DFT results

formula  symmetry  case  method  remark  result
ordered Ba$_{0.5}$Ca$_{0.5}$Cu$_2$O$_3$  P2$_1$/m  -  SevenNet-l3i5 (machine-learned potential)  -  cell volume per atom 14.9 Å3/atom
Sn$_3$TaTeSe$_7$  Pm  -  HISS  -  density of states N(E) averaged over approximately E$_F$ ± 0.4 eV 0.210 states/eV per atom
ordered MgSnSe$_{1.5}$Te$_{0.5}$  Amm2  -  rVV10  -  formation enthalpy -0.59 eV atom⁻¹
tantalum disilicide  C2/m  -  SOGGA  -  density of states N(E) averaged over approximately E$_F$ ± 0.2 eV 0.503 states/eV per atom
SrNdPd$_2$As$_2$  Imm2  -  DFT (PBEsol)  -  density of states N(E) averaged over approximately E$_F$ ± 0.4 eV 1.239 states/eV per atom; spin polarization ratio near the Fermi energy 64.22 %; maximum site-projected spin moment 3.197 Bohr magnetons
Zr$_6$CrSb$_2$  P-62m  -  PET-OMat-S (machine-learned potential)  -  compression modulus 103 GPa
K2Li2CuPdS4  Cm  -  BEEF-vdW  -  density of states N(E) averaged over approximately E$_F$ ± 0.2 eV 0.259 states/eV per atom
Ni$_5$Pd  P4/mmm  -  DFT (r2SCAN)  -  v$_t$ (polycrystal) 3.089 km s⁻¹; Debye temperature (elastic) 457.6 K
tetragonal zircon BVO  -  -  WC  doubtful: it includes the strain energy of another functional's geometry  formation enthalpy -1.97 eV atom⁻¹
AgTmS$_2$  R-3m  -  LDA (VWN)  -  density of states N(E) averaged over approximately E$_F$ ± 0.2 eV 3.645 states/eV per atom; Fermi-surface average of v$_F$ 0.546 10⁵ m/s; spin polarization ratio near the Fermi energy -86.87 %; maximum site-projected spin moment 1.514 Bohr magnetons
ordered Cs$_{0.5}$K$_{0.5}$InPb  P4mm  -  LDA (VWN)  doubtful: the k-mesh, or the interpolation on it, may be too coarse  density of states N(E) averaged over approximately E$_F$ ± 0.2 eV 0.240 states/eV per atom
Mg3CrO6  R3  -  RPA@r2SCAN  -  formation enthalpy -2.38 eV atom⁻¹
Ba2Sb2O7  C2/m  -  DFT (PBEsol)  doubtful  directionally averaged hole effective mass (harmonic mean) 1.780 m_0
Sc$_5$AgS$_8$  F-43m  -  hybrid DFT (HSE06)  -  formation enthalpy -1.91 eV atom⁻¹
CrFe$_2$Ni$_5$  I4/mmm  biaxial ε$_∥$ = -1%, (001) plane  DFT (PBEsol)  doubtful  unit-cell parameter a 4.876 Å; unit-cell parameter c 7.158 Å; density ρ 8.922 g cm⁻³; mean nearest-neighbour distance 2.438 Å; shortest center-to-vertex distance in the Fe coordination polyhedron 2.438 Å; maximum first-shell Fe–neighbour separation r$_{max}$ 2.485 Å
AgCuZnSiSe$_4$  I-4  -  r2SCAN+rVV10  -  cell volume per atom 22.3 Å3/atom